DFT results

According to HSE, a C substitutional on B paired with an O substitutional on N in c-BN (charge -1, spin 1/2, about Cs symmetry) has a net spin on all the B atoms of 0.10 electrons, a net spin on all the C atoms of 0.67 electrons, a net spin on all the N atoms of 0.18 electrons and a net spin on all the O atoms of 0.06 electrons.